Simulation summary

- CrLiSe2 [R-3m]: HSE largest spin moment on one atom 3.158 μB
- Ba2CoO6Os [Fm-3m]: r²SCAN (remark: not the ground state) density of states within about 0.2 eV of the Fermi level 0.557 states/eV per atom, spin polarisation near the Fermi level 60.08 %, largest spin moment on one atom 2.655 μB
- CoS6V2 [C2/m]: rev-vdW-DF2 formation energy -0.8 eV/atom
- ordered In0.5Al0.5Ag3 [P4/mmm]: GAM formation energy 0.0 eV/atom
- AsFSr2 [R-3m]: SevenNet-l3i5 (machine-learned potential) formation energy -2.0 eV/atom
- BaClSe2Y [P4/mmm]: GGA-PBEsol elastic constant C13 14.29 GPa, elastic constant C33 122.3 GPa, elastic constant C44 12.95 GPa, Poisson's ratio (Hill average) 0.289, longitudinal speed of sound in a polycrystal 4.241 km/s, transverse speed of sound in a polycrystal 2.310 km/s
- BiHf4Ni4Sb3 [Pmm2]: r2SCAN+D3(BJ) volume 21 Å³/atom
- Pt2Se10Sn2Ti [P3m1], +2.4% uniaxial strain along [1-100]: vdW-DF2 (remark: doubtful: the cells may differ in a second way, such as a distortion that only some of them made, so their differences needn't come from the stated change) energy relative to the unstrained cell 2.488 meV/atom, uniaxial stress, positive in tension 1.677 GPa